DFT results

ωB97M-V without VV10//ωB97X-D3(BJ) gives gaseous InMe(O2CH) (name: (formato)(methyl)indium) a dipole moment of 1.12 D.
DFT-r2SCAN gives interstitial cobalt (Co_i) in NiSi (Pnma, No. 62) (remark: not checked against measurements; it pushes an atom of Ni off its site) a solution energy (against bulk Co) of 0.73 eV.
r2SCAN+rVV10//rev-vdW-DF2 predicts that the reaction step RhF6* + Al(N(CH3)2)2* → RhF5* + Al(N(CH3)2)2F* on RhAl(110) with both Al and Rh in the terminating layer (remark: the same calculation in rev-vdW-DF2 missed its lab check; the path may rise further; a lower minimum lies just before the saddle; only an estimate, as no saddle converged; further bonds break past the saddle; the top lies below the separated reactants or products) has an activation barrier from the separately adsorbed reactants of -0.49 eV.
transition-state theory on ωB97M-V//PBE0-D3(BJ) gives the gas-phase reaction Ag(iPr-amd) + H2O → Ag(OH) + HiPr-amd (iPr-amd: N,N'-diisopropylacetamidinato) (remark: not checked against measurements; the saddle lies below the separated products; the reactants first form a complex; the barrier from the reactants' complex may be much higher) a log10 of the rate per molecule in s⁻¹ under 100 Pa of the co-reactant (200 °C) of 2.1, a log10 of the rate per molecule in s⁻¹ under 100 Pa of the co-reactant (300 °C) of 3.1 and a log10 of the rate per molecule in s⁻¹ under 100 Pa of the co-reactant (400 °C) of 3.8.
PBEsol ΔSCF on r2SCAN+rVV10 geometries gives a Cl atom (in ClH2Si; bonded to Si, and to Al of the surface) of reacted SiH2Cl2 (split into ClH2Si (on Al) and Cl (on Al)) on uncovered (111) face of aluminum (surface coverage 0.91 nm⁻²) (remark: its lab check passed, but had no case like this; other products may be lower) a core-level Cl 2p3/2 binding energy (from the Fermi level, calibrated to one measured line) of 199.39 eV.
DFT-r2SCAN gives an O atom (bonded to 4 In; 3.35 Å from the defect) at interstitial H (charge -1; as H on metal; nearest metals In at 1.9 Å, In at 1.9 Å, In at 3.0 Å, In at 3.1 Å and In at 3.4 Å) in amorphous In-Zn oxide (In:Zn = 2:1) (remark: not checked against measurements; a learned potential made the glass; the structure isn't a minimum in HSE06; usually not the lowest form at this charge; without the cell's charged background, about 0.2 eV higher per unit of positive charge; with the core hole its sign may differ) an initial-state O 1s binding-energy shift (relative to its element's mean in the defect-free film) of -0.53 eV and an initial-state O 1s binding-energy shift (relative to the same atom without the defect) of -0.05 eV.
r2SCAN+rVV10 gives 12.5 cat% Y-doped polar orthorhombic HfO2 (Pca21) with charge-compensating vacancies on 3.12% of the oxygen sites and dopants sequentially filling neighboring cation layers perpendicular to the c axis (σ = 0, Hf28Y4O62 simulation cell, monodomain, direction 1 = longest axis, direction 3 = +P defined from the fluorite structure) (remark: a more distorted form of the stress-free polar phase is lower) a clamped-ion piezoelectric constant e33 of 0.53 C/m², an internal-strain part of the piezoelectric constant e33 of -1.66 C/m² and a clamped-ion elastic constant C33 of 441 GPa.
r2SCAN+rVV10 gives Pca2₁ ZrO2 with 6.25% Er on cation sites, compensated by vacancies on 1.56% of O sites ((111) film, +2% epitaxial strain, one Zr30Er2O63 SQS supercell) (remark: not checked against measurements) a lattice constant a of 5.319 Å, a lattice constant b of 5.117 Å and a lattice constant c of 5.142 Å.
ωB97X-D3(BJ) predicts that gaseous Mo(CO)5(OH2) (name: aquapentacarbonylmolybdenum) has a zero-point energy of 1.804 eV.
harmonic transition-state theory on RPBE//rev-vdW-DF2 gives the rearrangement of adsorbed Ta(NH3)Br2 to adsorbed Ta(HBr)(NH2)Br on the N-terminated (10-11) surface of ε-TaN (remark: a lower path, on which other bonds change too, may exist; the barrier may be too low, as DFT didn't follow the whole path) a log10 of the forward rate constant in s⁻¹ (200 °C) of -6.6, a log10 of the forward rate constant in s⁻¹ (300 °C) of -3.3, a log10 of the forward rate constant in s⁻¹ (400 °C) of -1.0 and a log10 of the backward rate constant in s⁻¹ (300 °C) of 6.6.
optB88-vdW//rev-vdW-DF2 predicts that C adatom layer on the (211) face of iridium (surface cell area 1.09 nm²) (remark: the surface itself rearranges; lies above a mixture of thinner and denser layers in rev-vdW-DF2) has a mean formation energy per adsorbate (9.1 per nm², against CH4(g) and H2(g)) of 1.84 eV.
ωB97M-V/SMD//B3LYP-D4 with 12 explicit outer waters and a learned potential's vibrations predicts that the aqueous conversion of [TaF3(OH)2(H2O)] (octahedral, singlet) to [TaOF3(H2O)2] (octahedral, singlet) (water in the balanced reaction taken as liquid) (remark: not checked against measurements; unsure by about 10 kJ/mol) has a standard Gibbs energy change at 25 °C of 0.0 kJ/mol.